Computed values

crystal; symmetry; functional; remark; result
MoNiF6; R-3; MACE-MPA-0 (machine-learned potential); without LO-TO splitting; highest zone-center phonon frequency 584 cm-1
Cs2PdSe2; Immm; LAK; -; mean electron effective mass 1.07 m_e